formula, symmetry, system, functional, remark, density of states within about 0.4 eV of the Fermi energy [states/eV per atom], spin polarisation near the Fermi level [%], largest on-site spin moment [μB]
MnSe, P63/mmc, "(11-20) surface, 5.6 Å film", DFT (PBEsol), not the ground state, 0.808, -2.36, 3.687